PET-OMAD-S (machine-learned potential) gives rock salt TaC (at 3 GPa) a bulk modulus of 320 GPa. Measurements on TaC (Fm-3m) at ambient pressure find a bulk modulus of 330 GPa.
HSEsol gives LuNaO₂ in R3̄m, no. 166 (at 1.5 GPa) a calculated smallest direct gap of 2.994 eV.